First-principles data

With r²SCAN, we obtain for a Zn atom (bonded to 4 O at 1.91 to 2.32 Å) in amorphous InGaZnO4 of low density (4.75 g/cm³) (defect-free, quenched sample 3) (remark: such values missed their lab check; a learned potential made the glass) a C_Q (e²qQ/h) of ⁶⁷Zn of 34.8 MHz and an asymmetry parameter η of the electric field gradient tensor of 0.51.